a two-atom system of uncharged Na and Cr in free space (lowest-energy spin-unrestricted solution found) was studied in scalar-relativistic r2SCAN (remark: spin-contaminated, so the true ground state's may differ), where its net number of unpaired electrons at 2.2 Å equals 5, its net number of unpaired electrons at 2.4 Å equals 5 and its net number of unpaired electrons at 2.6 Å equals 5. The removal of one surface atom as SiHCl2(g) on HCl-covered Si(110):H (one H atop each top-layer Si atom, 2.4 adsorbed HCl per nm²) (periodic surface cell, 1.25 nm² in area) was studied in r2SCAN+rVV10 (remark: not checked against measurements; a rebuilt layer, which a real surface needn't reach; an upper bound), where its energy cost of removal at the easiest site found, with any ligands abstracted from the surface equals 3.19 eV. A Ga atom (neighbours O at 1.81, 1.82, 1.85 and 1.91 Å; nearest metal Ga at 3.10 Å) in low-density amorphous InGaZnO4 (4.75 g/cm³) (pristine structure from quench run 6) was studied in HSE06 ΔSCF on r2SCAN geometries (remark: not checked against measurements; a learned potential made the glass), where its Ga 2p BE shift vs. mean Ga BE of the defect-free film equals -0.47 eV. the gas-phase dissociative electron attachment e⁻ + ZnEt(SMe) → Zn(SMe)⁻ + C2H5 was studied in ωB97M-V//ωB97X-D3(BJ) (remark: not checked against measurements), where its 0 K thermochemical limit for the reaction equals 1.16 eV. the reaction Ti(NH3)I4* → Ti(NH2)I4* + H* on N/Ti-terminated TiN(100) was studied in harmonic transition-state theory on r2SCAN+rVV10//rev-vdW-DF2 (remark: the same calculation in rev-vdW-DF2 missed its lab check on barriers), where its decadic logarithm of the forward rate coefficient in s⁻¹ at 200 °C equals -5.0, its decadic logarithm of the forward rate coefficient in s⁻¹ at 300 °C equals -2.1, its decadic logarithm of the forward rate coefficient in s⁻¹ at 400 °C equals 0.0 and its log10 of the reverse rate constant in s⁻¹ at 300 °C, per site at unit coverages equals 4.1. Within r2SCAN-D4//ωB97X-D3(BJ), the gas-phase dissociative ionization e⁻ + Ti(SH)4 → Ti(SH)3⁺ + SH + 2 e⁻ (remark: not checked against measurements) is found to have a 0 K thermochemical limit for the reaction of 10.78 eV. the reaction SiH4* + F* → SiH3* + HF* on Ru/Si-terminated CsCl-type RuSi(110) was studied in rev-vdW-DF2 (remark: not checked against measurements), where its reaction energy E_rxn, non-interacting separate adsorbates equals 0.86 eV. gaseous Mo(OMe) (name: methoxomolybdenum) was studied in binary-encounter-Bethe (BEB) theory on Hartree-Fock orbitals with an ωB97M-V threshold (remark: not checked against measurements; Hartree-Fock's electronic state may differ from DFT's), where its Maxwellian electron-impact ionization rate coefficient at Te = 2 eV equals 7.7e-16 m³/s, its Maxwellian electron-impact ionization rate coefficient at Te = 3 eV equals 4.2e-15 m³/s, its Maxwellian electron-impact ionization rate coefficient at Te = 5 eV equals 2e-14 m³/s and its Maxwellian electron-impact ionization rate coefficient at Te = 10 eV equals 8.3e-14 m³/s.